When Co5Ge (space group P4/mmm, #123) is calculated with DFT (r2SCAN), the formation energy from the elements is 0.04 eV per atom.
When a dilute Cu impurity in NpB2 (space group P6/mmm, #191) is calculated with DFT (r2SCAN), the ΔH_sol(Cu) is 1.88 eV, the ΔH_sol(Cu) at saturation is 1.95 eV, the Cu solute misfit volume ΔV is 10.9 Å3 and the excess of the dissolution enthalpy at saturation over its element-referenced value is 0.07 eV.
When TiVB3 (space group Cmcm, #63) is calculated with DFT (r2SCAN), the density is 5.02 g/cm³, the formation energy with respect to competing phases is 21 meV per atom, the energy of cohesion is 6.58 eV per atom and the N(EF) is 0.15 per eV per atom.
We ran DFT (r2SCAN) on CaSi2 (space group P63/mmc) and found that its density is 2.54 g/cm³, its formation energy with respect to competing phases is 77 meV per atom, its energy of cohesion is 4.16 eV per atom and its N(EF) is 0.32 per eV per atom. In experiments on CaSi2 (R-3m), the density is 2.5 g/cm³ (298 K).
We ran r2SCAN+rVV10 on ordered Mg0.8Cd0.2Te (space group P21, #4) and found that its magnetic moment is 0.00 Bohr magnetons per atom.
When an antimony dopant on a titanium site in Ba4Ti11O26 (space group P1, #1) is calculated with the study of a defect in HSE06 (with r2SCAN's lattice and size correction), the acceptor transition level of the defect above the valence band maximum (HSE06) is 3.34 eV, the HSE06-calculated depth ΔE of the deepest defect level from the closer of Ec and Ev is 0.93 eV and the HSE06 antimony donor ionization energy is 0.93 eV.
When MgTiTeO6 (space group P-31c, #163) is calculated with DFT (r2SCAN), the volume per atom is 11.1 A^3/atom.
When Al2TiO5 (space group C2/m, #12) is calculated with DFT (r2SCAN), the magnetic moment is 0.00 Bohr magnetons per atom.
We ran DFT (r2SCAN) on HfTaMn4 (space group P-6m2, #187) and found that its maximum atomic magnetic moment μ_max is 2.94 Bohr magnetons, its saturation magnetic polarisation Js is 0.00 T and its magnitude of the spin polarization at the Fermi level is 0.00 %.
We ran DFT (r2SCAN) on Nb5Au2Zn (space group P4/mmm) and found that its formation energy from the elements is 0.02 eV per atom.
When low-temperature Ru2Ge3 (0 2 1) is calculated with RPBE, the H adsorption energy (RPBE) is -0.22 eV, the S adsorption energy (RPBE) is -1.02 eV and the RPBE adsorption energy of H relative to that of S is 0.80 eV.
We ran DFT (r2SCAN) on Ti17Ru25Rh6Ge16 (space group I-43m, #217) and found that its density is 9.58 g/cm³, its formation energy with respect to competing phases is 55 meV per atom, its energy of cohesion is 5.91 eV per atom and its N(EF) is 0.36 per eV per atom.
We ran DFT (r2SCAN) on Co3Sn4 (1 0 -1) (space group C2/m, #12) and found that its surface formation energy is 0.95 J/m^2.
We ran HSEsol on MgAl2Si2C4 (space group P21/c) and found that its magnetic moment is 0.00 Bohr magnetons per atom.
We ran DFT (r2SCAN) on Ti2NiPt (space group P21/m, #11) (no spin) and found that its formation energy from the elements is -0.70 eV per atom.
We ran DFT (r2SCAN) on Hf2Ni2InSb (1 1 1) (space group I-42d, #122) (no spin) (remark: may be polar) and found that its surface formation energy is 2.01 J/m^2.